Simulation summary

NiIr2O5 (C2/m)
functional: r²SCAN+U
E_f: -1.04 eV atom⁻¹

Co₃Si₅ (C2/m)
functional: DFT-r2SCAN
theoretical density: 5.53 g/cm3
E_hull (compound itself excluded from the hull): 26 meV/atom
energy of cohesion: 5.09 eV atom⁻¹
DOS at the Fermi level: 0.20 per eV per atom